molybdenum diarsenide (space group P21, #4)
functional: DFT-HSE06
density of states within about 0.4 eV of the Fermi level: 0.148 states/eV per atom